DFT results

| Formula | System | Method | Remark | Stable net charge throughout the forbidden gap of the 4H polytype of SiC [e] |
|---|---|---|---|---|
| a C dangling bond (backed by three Si) with added OH near the interface of SiO2 on the polar faces of 4H-SiC | 1.0 Å into the 4H-SiC from interface 2, the C face, (000-1), of 4H-SiC against SiO2 | HISS | one site in one model; shallow levels aren't counted; a lower structure may be missing | 0.00 |